First-principles data

crystal; space group; case; theory; remark; result
tetragonal Zn3Sn3Se5Te; P4mm, no. 99; -; PET-OMAD-S (machine-learned potential); -; lowest Γ-point phonon frequency excluding acoustic modes (imaginary reported as negative) -107.5 cm^-1
monoclinic W2BiNaS8; C2/m, no. 12; -; PET-MAD-S 1.6 (machine-learned potential); -; lowest Γ-point phonon frequency excluding acoustic modes (imaginary reported as negative) -29.46 cm^-1
orthorhombic Ag2SiS2Se; Imm2, no. 44; -; PET-OMAD-S (machine-learned potential); -; lowest Γ-point phonon frequency excluding acoustic modes (imaginary reported as negative) 35.95 cm^-1
orthorhombic Fe6TaTi5; Immm, no. 71; -; SevenNet-l3i5 (machine-learned potential); -; lowest Γ-point phonon frequency excluding acoustic modes (imaginary reported as negative) 97.71 cm^-1
tetragonal Ga5RuU; P4/mmm, no. 123; -; PBEsol; not the ground state; lowest Γ-point phonon frequency excluding acoustic modes (imaginary reported as negative) 94.10 cm^-1
rhombohedral Al5GaInAs7; R3m, no. 160; -; PET-OMAD-S (machine-learned potential); -; lowest Γ-point phonon frequency excluding acoustic modes (imaginary reported as negative) 30.36 cm^-1
monoclinic Sr6SSe3Te2; C2/m, no. 12; -; SevenNet-l3i5 (machine-learned potential); -; lowest Γ-point phonon frequency excluding acoustic modes (imaginary reported as negative) 40.58 cm^-1
Ba2In; P-62m; -; PBEsol; -; lowest Γ-point phonon frequency excluding acoustic modes (imaginary reported as negative) 37.71 cm^-1
cubic PbAuAs; P2_13, no. 198; -; HSE06; -; lowest Γ-point phonon frequency excluding acoustic modes (imaginary reported as negative) 37.14 cm^-1
cubic PdTa7; Pm-3, no. 200; -; SevenNet-0 (machine-learned potential); -; lowest Γ-point phonon frequency excluding acoustic modes (imaginary reported as negative) 89.44 cm^-1
V5Zn2Al; I4/mmm; -; PET-MAD-S 1.6 (machine-learned potential); -; lowest Γ-point phonon frequency excluding acoustic modes (imaginary reported as negative) 146.6 cm^-1
Ga3AlNP3; Pmm2; -; GFN1-xTB (tight binding); -; lowest Γ-point phonon frequency excluding acoustic modes (imaginary reported as negative) 77.11 cm^-1
trigonal Al3Ga3P4As2; P3m1, no. 156; -; PBEsol; -; "lowest Γ-point phonon frequency excluding acoustic modes (imaginary reported as negative) 46.69 cm^-1; one-third of the trace of the high-frequency dielectric tensor 10.04; zero-frequency electronic refractive index (directional average) 3.169"
hexagonal Pd6CuSb2; P-62m, no. 189; -; PET-OMat-S (machine-learned potential); -; lowest Γ-point phonon frequency excluding acoustic modes (imaginary reported as negative) 62.37 cm^-1
tetragonal In2CuAuO2Se2; P-4m2, no. 115; -; MACE-MPA-0 (machine-learned potential); -; lowest Γ-point phonon frequency excluding acoustic modes (imaginary reported as negative) -72.31 cm^-1
hexagonal WMo2N; P6_3/mmc, no. 194; -; PBEsol; -; lowest Γ-point phonon frequency excluding acoustic modes (imaginary reported as negative) -32.03 cm^-1
orthorhombic C2H2N2S; Pnma, no. 62; at 4 GPa; HSE06+D3(BJ); -; lowest Γ-point phonon frequency excluding acoustic modes (imaginary reported as negative) 31.13 cm^-1
trigonal Ga2SeS; P-3m1, no. 164; -; LDA; -; lowest Γ-point phonon frequency excluding acoustic modes (imaginary reported as negative) 16.56 cm^-1
rhombohedral Zr3W2C5; R-3m, no. 166; -; PET-OMat-S (machine-learned potential); -; lowest Γ-point phonon frequency excluding acoustic modes (imaginary reported as negative) 76.67 cm^-1
hexagonal TiBaAs2; P6_3/mmc, no. 194; -; SevenNet-l3i5 (machine-learned potential); -; lowest Γ-point phonon frequency excluding acoustic modes (imaginary reported as negative) 51.97 cm^-1
cubic Pd4AuY; F-43m, no. 216; -; PBEsol; -; lowest Γ-point phonon frequency excluding acoustic modes (imaginary reported as negative) 56.72 cm^-1
monoclinic Zr3Hf3Y4O18; Cm, no. 8; -; MACE-MPA-0 (machine-learned potential); -; lowest Γ-point phonon frequency excluding acoustic modes (imaginary reported as negative) -174.4 cm^-1
HgZn3SeTe3; Amm2; -; PBEsol; -; lowest Γ-point phonon frequency excluding acoustic modes (imaginary reported as negative) 18.21 cm^-1
monoclinic C18H12N2O2; C2, no. 5; at 2 GPa; rVV10; -; lowest Γ-point phonon frequency excluding acoustic modes (imaginary reported as negative) 65.17 cm^-1